LiSbTe2 (R-3m), neutral vacant lithium site (Va_Li), -1% biaxial epitaxial strain on (0001) (ordered-phase indexing), 28-atom simulation cell, elemental phases as reference / PBE+D3(BJ) / energy of formation 1.83 eV